When Na2O [Fm-3m] is calculated with r²SCAN, the crystallographic density Dx is 2.48 g/cc, the signed distance to the hull of all other phases (positive above) is -383 meV atom⁻¹ and the cohesive energy is 3.02 eV/atom. As measured, it has a density of 2.39 g/cm³ (298 K) and a cohesive energy of 3.03 eV per atom (heats of formation).